Computed values

With r2SCAN50, we obtain for Mn2Ta2O7 (C2/m) (remark: not the ground state) a calculated widest gap near the Fermi level of 7.755 eV, a calculated gap between filled and empty levels of 7.755 eV and a largest spin moment on one atom of 4.476 μB. Calculations on a neutral S vacancy (site 3 of 5) in Ga8Se3S5 (P3m1) (48-atom supercell, elemental reference states) with r2SCAN+D3(BJ) yield a formation energy of 3.6 eV. With r²SCAN, we obtain for S replacing O (3-fold site) in CaPt2AuO6 (C2/m) (site fraction 1/18) a lattice constant a of 7.294 Å, a lattice constant b of 10.42 Å, a lattice constant c of 3.347 Å, a mean distance from the doped site to its 3 nearest neighbours of 2.217 Å and a change in volume per atom of 3.194 %. Calculations on the (001) face of Hf2NbC3 (I4/mmm) (film 20.4 angstroms in thickness) with HSE yield a density of states within about 0.2 eV of the Fermi level of 0.153 states/eV per atom.